First-principles data

| Crystal | Symmetry | Case | Method | Remark | Result | measured |
|---|---|---|---|---|---|---|
| GeN₄Si₂ | Cc, no. 9 | Hᵢ⁰ center, 28-atom cell, from the pure elements | DFT-LDA | doubtful: it includes the strain energy of another functional's geometry | energy of formation 2.1 eV | - |
| N₃Ti₂Zr | Immm, no. 71 | - | DFT (r2SCAN) | - | density of states N(E) averaged over approximately E_F ± 0.4 eV 0.414 states/eV per atom | - |
| delta′-niobium(III) nitride | P6₃/mmc, no. 194 | V(N)⁰ center, 36-atom cell, N-rich | DFT (PBEsol) | - | energy of formation 3.2 eV | - |
| ordered Hf₀.₅Ti₀.₅O₂ (010) | P2₁2₁2, no. 18 | 5.1 Å film | DFT (PBEsol) | - | electron affinity (EA) 3.7 eV | - |
| K2HgO2 | I4/mmm | Sb substituting for Hg, 1 in 5 | DFT (PBEsol) | - | lattice parameter along the a axis 3.936 angstrom; unit cell dimension c 13.75 angstrom; average of the 2 shortest interatomic distances from the doping site 1.941 angstrom; relative variation of the volume per atom 0.841 % | - |
| titanium(IV) oxide-II (001) | Pbcn, no. 60 | 9.8 Å film | SevenNet-0 (machine-learned potential) | - | specific surface energy 0.9 J m-2 | TiO2 (rutile, P42/mnm): mean surface energy 2.2 J/m² (anhydrous surface) |
| CdS (cadmium monosulfide) | P6₃/mmc, no. 194 | (112̄0) face, 11.5 Å film | DFT (PBE) | doubtful: it includes the strain energy of another functional's geometry | specific surface energy 0.2 J m-2 | - |
| vacancy-ordered double perovskite Cs2TeCl6 | Fm-3m | (111) surface, 6.2 Å film | DFT (PBEsol) | doubtful: it includes the strain energy of another functional's geometry | specific surface energy 0.1 J m-2 | - |